Tb2Ti2O7 (Fd-3m) by DFT-r2SCAN => G 112 GPa, modulus of elasticity in tension 284 GPa
yttrium hafnium nitride Y2Hf2N3 (R-3m) by DFT-r2SCAN => mass density 9.14 g/cc, energy above the lowest-energy combination of other phases 40 meV/atom, E_coh per atom 6.72 eV per atom, electronic density of states at the Fermi level N(EF) 0.32 per eV per atom
MnZn5 intermetallic (P-62m), elements: metals by DFT-r2SCAN => minimum site-exchange energy of two unlike atoms -0.04 eV
La4PdCu3 intermetallic (Pmm2) by DFT-r2SCAN => theoretical band-gap energy 0.0 eV
MgGeSb2 (I-42d), point defect Na(Mg) by the study of a defect (r2SCAN+rVV10, against HSE06's band edges) => formation energy of the defect with the Fermi level at mid-gap, under growth conditions that favour it 1.12 eV
yttrium cobalt oxide Y2Co2O7 (Fd-3m) by DFT-r2SCAN => G 96 GPa, modulus of elasticity in tension 250 GPa
lithium iridium oxide LiIrO3 (Pmma) by DFT-r2SCAN => ΔEf -1.2 eV per atom
AgGaTe2 (I-42d) by r2SCAN+rVV10, averaged at 300 K => direction-averaged hole mass 0.39 m0
Hg3BeSe4 (P-43m), (100) surface by r2SCAN+rVV10 => ionization energy 5.5 eV
Fe2Pt3Al intermetallic (Cmmm) by DFT-r2SCAN => cell volume per atom 14 Å³/atom
CsClF2 (R-3m) by r2SCAN+rVV10 => net magnetization 0.0 μB/atom
ScNi31 intermetallic (I4/mmm) by DFT-r2SCAN => mass density 8.99 g/cc, energy above the lowest-energy combination of other phases 33 meV/atom, E_coh per atom 4.65 eV per atom, electronic density of states at the Fermi level N(EF) 1.27 per eV per atom